ZnHfO3 (R-3c) by r2SCAN → formation energy -2.86 eV/atom
ScB (R-3m), spin-orbit: if heavy by r2SCAN with the coupling to phonons → Sommerfeld coefficient γ in r2SCAN, with any correction for spin-orbit coupling 2.97 mJ/(mol K²)
KPt2S3 (R-3m, #166) by optB86b-vdW → magnetic moment 0.00 μB/atom
Ca3Al2Ge3O12 (C2) by G0W0@r2SCAN (with r2SCAN's spin-orbit coupling added) → computed least direct gap by G0W0 with spin-orbit coupling 6.36 eV, computed excess of the least direct gap over the band gap by G0W0 with spin-orbit coupling 0.15 eV
Sn3TeSe2 (Pnma), temperature: 300 by r2SCAN+rVV10 → lattice thermal conductivity along c at 300 K by the Boltzmann equation in r2SCAN 0.77 W/(m K)
rock-salt InAs, (100)-oriented surface by r2SCAN → work function 4.70 eV [observed: InAs (F-43m): work function = 5.07 eV]
CsRu(CN)3 (I-43m, #217), (310)-oriented surface by r2SCAN+rVV10 (remark: may be polar) → surface energy 0.82 J/m2
K8Pr6Se3S12 (P2, #3) by HSE06 (remark: 4f levels left out) → computed band gap 1.64 eV
HfO(SeO3) (C2/c, #15) by r2SCAN+D4 → magnetic moment 0.00 μB/atom
Ir3Ge2Te (P212121, #19), NSP calculation by r2SCAN+rVV10 → volume 16.8 Å³/atom
LiRu7Rh4 (P3m1, #156) by r2SCAN → shear modulus 120 GPa, Young's modulus 307 GPa
GaSnNbO6 (P-421m, #113) by HSE06 → computed band gap 3.90 eV